fluorinated α-Al2O3(0001) with 15.3 F/nm², ligand transfer F* + SnCl4 → Cl* + SnFCl3, which hands Cl to a top Al atom (originally bonded to 3 O and 3 F), A = 1.37 nm² per surface cell by RPBE//r²SCAN+rVV10 (remark: not checked against measurements; a surface atom is also pulled from its site) → energy change from the separated reactants to the products as adsorbed, desorption not included 2.21 eV
the reaction SiClOC(CH3)(CHC(CH3)(O))* → SiOC(CH3)(CHC(CH3)(O))* + Cl* on Co/Si-terminated CoSi2(110) by RPBE//rev-vdW-DF2 (remark: not checked against measurements) → reaction energy for separately adsorbed reactants and products 0.28 eV
(0001) surface of β-Si3N4 terminated by F (6.0 nm⁻²) and NH (6.0 nm⁻²), etch step (*N)2(*NH)SiF + CH3F(g) → (*N)2SiF2 + *NH(CH3) (CH3F breaking the Si-N back bond (to *NH)), 1.50 nm² slab model by RPBE//r²SCAN+rVV10 (remark: not checked against measurements; the path runs on past a lower adduct) → E(product) − E(separated reactants) 2.95 eV
α-cristobalite SiO2(101) with 4.9 Q3 silanols (single Si-OH) per nm², reaction O-VO(OiPr)2* → O-VHO(OiPr)* + Me2C=O (β-hydride elimination; following O-H* + VO(OiPr)3 → O-VO(OiPr)2* + iPrOH; the grafted V is bonded to one O of the surface), lateral cell area of 1.63 nm² by ωB97M-V//r²SCAN+rVV10 (remark: not checked against measurements) → reaction energy to the separated products 2.36 eV, ΔEr at the best site identified, products at infinite separation 2.14 eV, reaction energy ΔE before by-product desorption, products adsorbed 1.53 eV, energy required to desorb the gaseous product 0.83 eV